Calculated properties

amorphous Ti48La35Nb17 oxide by r²SCAN+rVV10 (remark: a learned potential made the glass) => density 5.079 g/cm³, Young's modulus 99.838 GPa, mean coordination of the cations 6.322, mean bond length 2.191 Å, formation energy -3.444 eV/atom
amorphous 29.9Ga2O3-50.6SnO2-19.5MgO (mol%) by r²SCAN+rVV10 (remark: a learned potential made the glass) => density 5.609 g/cm³, Young's modulus 122.952 GPa, mean coordination of the cations 5.165, mean bond length 1.989 Å, formation energy -2.000 eV/atom
a-Sb33Sn15Se52 by r²SCAN+rVV10 (remark: a learned potential made the glass) => density 5.509 g/cm³, Young's modulus 24.237 GPa, mean coordination 2.745, mean bond length 2.727 Å, formation energy -0.220 eV/atom
amorphous 29.9In2O3-19.4Ga2O3-34.3SnO2-16.4ZnO (mol%) by r²SCAN+rVV10 (remark: a learned potential made the glass) => density 6.36 g/cm³